Calculated properties

With r²SCAN+rVV10, we obtain for the (001) surface of CsPdSb (space group P4/nmm) a WF of 1.60 eV.
Calculations on Nb3C2O2(0001) surface (space group No. 166) with DFT (r2SCAN) yield a WF of 5.37 eV.
With DFT (r2SCAN), we obtain for HfLi2TeO6 (space group No. 146) an atomic volume of 10.6 Å^3/atom.
Calculations on AcB3O6 (space group C2/c) with hybrid DFT (HSE06) yield a theoretical smallest direct band-gap energy E_g,dir of 7.21 eV.
With DFT (r2SCAN), we obtain for Bi2IrHf4Li(110) surface (space group No. 140) (alternate slab termination) a specific surface energy of 0.75 J m⁻².
Calculations on BiBaO2I (space group No. 63) with DFT (r2SCAN) yield a net spin moment of 0.00 μB per atom.
With DFT (r2SCAN), we obtain for ScCoSn (space group Pnma) an enthalpy of formation of -0.45 eV per atom.
With PBE, we obtain for hBN:C,O,Be [C_B at (0,0), (1,0), (1,1) + C_N at (0,-1), (0,0), (1,1) + O_N at (2,1) + Be_B at (1,-1), strain ε = (−1%, +2%)] a ZPL of 2.250 eV, a total HR factor (S) of 0.858, a Δμ of 4.08 D and a triplet energy relative to the ground state of 2.10 eV.
With DFT (r2SCAN), we obtain for NaScO2 (space group Fd-3m) a net spin moment of 0.00 μB per atom.
With DFT (r2SCAN), we obtain for Hf4Ca5Sr3O16 (space group No. 5) an enthalpy of formation of -3.46 eV per atom.
Calculations on Pb3In (space group No. 221) with r²SCAN+rVV10 yield a crystal density of 10.41 g cm⁻³, an energy relative to competing phases of 8 meV atom⁻¹, an E_coh per atom of 2.98 eV per atom and a total DOS at the Fermi energy of 0.49 per eV per atom.
With r²SCAN+rVV10, we obtain for PaAgTe3 (space group No. 8) (remark: the magnetic order is undecided) a maximum local magnetic moment of 0.35 μB, a saturation magnetization of 0.00 T, an absolute value of the spin polarization at E_F of 0.0 % and an energy advantage of parallel spin alignment over the best alternative arrangement of -1.2 meV per magnetic atom.
With DFT (r2SCAN), we obtain for TiLi2TeO6(0001) surface (space group No. 148) a valence band maximum below the vacuum level of 6.91 eV.
Calculations on Al3Ta2Ti3 (space group No. 193) with DFT (r2SCAN) yield an enthalpy of formation of -0.24 eV per atom.
Calculations on HfIn2I6 (space group No. 14) with r²SCAN+rVV10 yield an enthalpy of formation of -0.82 eV per atom.
Calculations on KBaMgF5 (space group P4/nmm) with DFT (r2SCAN) yield an atomic volume of 14.8 Å^3/atom.